Computed values

TlGaAl2As4 (thallium gallium aluminum arsenide) [Pmn21, No. 31] was studied in HSE06 hybrid DFT, where its calculated minimum direct band gap equals 1.24 eV. Within HSE06 hybrid DFT, Cs3VTe3S [Pnma, No. 62] is found to have a calculated minimum direct band gap of 1.94 eV.